First-principles data

| formula | case | theory | remark | initial-state O 1s binding-energy shift (relative to its element's mean in the defect-free film) [eV] | initial-state O 1s binding-energy shift (relative to the same atom without the defect) [eV] |
|---|---|---|---|---|---|
| amorphous InGaZnO4 cooled from the melt at 3 K/ps | O atom (bonded to 2 In and 1 Ga; 2.95 Å from the defect) at an O vacancy (charge +2; the missing O was bonded to 1 In, 2 Ga and 1 Zn; nearest metals In at 2.2 Å, Zn at 2.4 Å, Ga at 2.5 Å, Ga at 2.8 Å and In at 3.1 Å) | r2SCAN meta-GGA | not checked against measurements; a learned potential made the glass; without the cell's charged background, about 0.2 eV higher per unit of positive charge; with the core hole its sign may differ | -0.55 | 0.10 |